Simulation summary

melt-quenched amorphous InGaZnO4 (quench rate 3 K/ps), O atom (bonded to 1 In, 2 Ga and 1 Zn; 2.63 Å from the defect) at interstitial H (charge -1; as a hydroxyl; nearest metals Ga at 2.4 Å, Ga at 2.4 Å, In at 2.6 Å, In at 2.7 Å and In at 2.9 Å) / DFT-r2SCAN (remark: not checked against measurements; a learned potential made the glass; metals trap two of the electrons, and in HSE06 such forms are almost never as stable as charge +1; without the cell's charged background, about 0.2 eV higher per unit of positive charge; with the core hole its sign may differ) / initial-state chemical shift of the O 1s binding energy from its mean in the defect-free film: -0.15 eV / O 1s binding energy shift in the initial-state approximation, relative to the same atom without the defect: -0.13 eV